Simulation summary

compound	theory	remark	thermodynamic threshold energy at 0 K [eV]
gas-phase dissociative ionization e⁻ + SeCl(OtBu) → Se(OtBu)⁺ + Cl + 2 e⁻	B2GP-PLYP-D3(BJ)//ωB97X-D3(BJ)	not checked against measurements	10.67
gas-phase dissociative electron attachment e⁻ + TePhCl → TeCl⁻ + Ph	PBE0-D3(BJ)//ωB97X-D3(BJ)	not checked against measurements	0.41
gas-phase dissociative electron attachment e⁻ + Hf(iPr)Cl3 → HfCl3⁻ + iPr	CCSD(T)//ωB97X-D3(BJ)	not checked against measurements	1.60
gas-phase dissociative ionization e⁻ + CuCp(N2) → Cu(N2) + Cp⁺ + 2 e⁻	CCSD(T)//ωB97X-D3(BJ)	not checked against measurements; some of this molecule's thresholds have a large triples correction; a ligand is only loosely held, with no true bond	12.25